With PBEsol, we obtain for tetragonal InBi (100) (space group P4/nmm) (4.9 Å film) a work function of 4.11 eV. Calculations on orthorhombic Ru₂CoCu (110) (space group Pmmm) (6.3 Å film) with PBEsol (remark: doubtful) yield a work function of 5.11 eV. Calculations on cubic AuLiGa (110) (space group F-43m) (10.6 Å film) with RPBE+D3 yield a work function of 3.32 eV. Calculations on the (11-20) surface of GaBSb2 (space group P3m1) (6.0 Å film) with PBEsol yield a work function of 4.21 eV. With PBE, we obtain for orthorhombic Ti₂AlSi₃ (010) (space group Amm2) (7.2 Å film) a work function of 4.19 eV. With r2SCAN+rVV10, we obtain for WC-type NbN (11-20) (8.8 Å film) a work function of 4.23 eV. As measured, NbN (phase not stated) has a work function of 3.92 eV. With PBE, we obtain for a slab cut parallel to the (0001) plane of FeCo₂ (about 12 Å thick ({111} on the underlying cubic axes), with Mn for the outermost Co) (remark: doubtful) a work function of 5.10 eV. Calculations on the (10-10) surface of SnPb2Si3Ge6 (space group P31m) (12.4 Å film) with r2SCAN yield a work function of 4.17 eV. With PBE, we obtain for the (11-20) surface of TaWN2 (space group P-6m2) (7.3 Å film) a work function of 4.53 eV. Calculations on orthorhombic Nb₆AsP₅ (010) (space group Imm2) (15.1 Å film) with PBEsol yield a work function of 4.60 eV. With r2SCAN, we obtain for a slab cut parallel to the (001) plane of YAs (about 12 Å thick, with Lu for the outermost Y) a work function of 4.15 eV. With PBEsol, we obtain for the (110) surface of CoNiGeSi (space group Pmm2) (4.4 Å film) a work function of 4.95 eV. Calculations on tetragonal CoNiSi₂ (110) (space group P4/mmm) (7.8 Å film) with PBEsol yield a work function of 4.86 eV. Calculations on a slab cut parallel to the (110) plane of InSb (about 14 Å thick, with N for the outermost Sb) with PBEsol+D3(BJ) yield a work function of 4.43 eV. Calculations on the (110) surface of Li2AuGa (space group F-43m) (6.5 Å film) with r2SCAN+SOC yield a work function of 3.74 eV. Calculations on monoclinic TaAsP (010) (space group C2/m) (10.0 Å film) with r2SCAN yield a work function of 4.71 eV. Calculations on the (100) surface of CoPtNi2Si4 (space group P21/m) (7.7 Å film) with PBE yield a work function of 5.15 eV. Calculations on monoclinic RuNiGe₂ (100) (space group P2₁) (4.7 Å film) with PBE yield a work function of 4.58 eV. With rVV10, we obtain for orthorhombic LiBi₂ (010) (space group Cmcm) (7.6 Å film) a work function of 4.23 eV. With BLYP, we obtain for B20 MnSi (001) (4.5 Å film) a work function of 3.83 eV. With PBE, we obtain for a slab cut parallel to the (001) plane of Fe₂NiO₃ (about 13 Å thick) a work function of 3.92 eV. Calculations on MoO2-type TcO₂ (010) (7.1 Å film) with revPBE yield a work function of 5.52 eV. With PBEsol, we obtain for the (010) surface of Ta2W2Mo (space group Cm) (6.7 Å film) a work function of 4.84 eV. Calculations on orthorhombic WMo (010) (space group Imma) (4.4 Å film) with PBEsol yield a work function of 4.60 eV.